Calculated properties

1. Chevrel-phase NpMo₆Se₈, tantalum-for-molybdenum substitution (TaMo), substituted fraction x = 1/12: PBEsol total spin moment per cell 7.225 μ_B, highest spin magnetic moment among all atomic sites 3.525 μ_B, electronic density of states near the Fermi level (within about 0.4 eV) 0.683 states/eV per atom, spin polarisation in the vicinity of the Fermi level 54.53 %
2. Ba₆S₅Te (space group #12), bismuth-for-tellurium substitution (BiTe), substituted fraction x = 1/4: EV93 total spin moment per cell 1.005 μ_B
3. Cd4ZnSe2Te3 (space group Imm2), neutral Cd vacancy (site 4 of 4), 30-atom cell: N12 (remark: doubtful: the moment doesn't fit the electron count, so bands are partly filled on this k-mesh) total spin moment per cell 0.743 μ_B, highest spin magnetic moment among all atomic sites 0.115 μ_B
4. Zn₂TiO₄ (space group #227), aluminum-for-zinc substitution (AlZn), substituted fraction x = 1/8: HSE06 total spin moment per cell 1 μ_B
5. Ga₂Ge₂O₇ (space group #12), aluminum-for-germanium substitution (AlGe), substituted fraction x = 1/6: LDA total spin moment per cell 1 μ_B, highest spin magnetic moment among all atomic sites 0.314 μ_B
6. BaCu₃O₄ (space group #65), tungsten-for-copper substitution (WCu) (site 1 of 2), substituted fraction x = 1/12: AM05 (remark: doubtful: the moment doesn't fit the electron count, so bands are partly filled on this k-mesh) total spin moment per cell 1.827 μ_B, highest spin magnetic moment among all atomic sites 0.221 μ_B
7. AgBiF4 (space group I41md), Sn substituting for Bi, 1 in 4: PBEsol (remark: doubtful) total spin moment per cell 0.333 μ_B, highest spin magnetic moment among all atomic sites 0.064 μ_B
8. Cu₂CdSiS₄ (space group #31), vanadium-for-silicon substitution, substituted fraction x = 1/4: r²SCAN+rVV10 total spin moment per cell 1 μ_B, highest spin magnetic moment among all atomic sites 1.158 μ_B
9. AuAgC₄N₄ (space group #13), mercury-for-silver substitution (HgAg), substituted fraction x = 1/4: r²SCAN+D4 total spin moment per cell 1 μ_B, highest spin magnetic moment among all atomic sites 0.319 μ_B
10. Pt₃Al (space group #127), cobalt-for-aluminum substitution (CoAl), substituted fraction x = 1/8: PBEsol (remark: doubtful) total spin moment per cell 3.35 μ_B
11. BeCu₂Cl₄ (space group #121), neutral beryllium vacancy (VBe), simulation box of 35 atoms: r²SCAN total spin moment per cell 2 μ_B, highest spin magnetic moment among all atomic sites 0.184 μ_B
12. I (space group Cmcm), Se substituting for I (site 2 of 2), 1 in 32: r²SCAN+D3(BJ) total spin moment per cell 1 μ_B, highest spin magnetic moment among all atomic sites 0.350 μ_B
13. In₂GaAl₄P₇ (space group #44), neutral gallium-on-phosphorus antisite (GaP) (next to 4 Al), simulation box of 28 atoms: r²SCAN (remark: doubtful: the moment doesn't fit the electron count, so bands are partly filled on this k-mesh) total spin moment per cell 1.778 μ_B, highest spin magnetic moment among all atomic sites 0.310 μ_B
14. Mg₃BN₃ (space group #123), sodium-for-magnesium substitution (NaMg) (5-fold site), substituted fraction x = 1/24: HSE06 (remark: doubtful) total spin moment per cell 0.986 μ_B
15. Sr₂GeO₄ (space group #139), neutral strontium vacancy (VSr), simulation box of 35 atoms: PBEsol total spin moment per cell 2 μ_B, highest spin magnetic moment among all atomic sites 0.186 μ_B
16. HfVO4 (space group P2/c), neutral Li interstitial, 24-atom cell: r²SCAN total spin moment per cell 5 μ_B, highest spin magnetic moment among all atomic sites 1.294 μ_B